Within r2SCAN meta-GGA, P2O5 in Fdd2 is found to have a ⟨ħω_LO⟩ of 96 meV.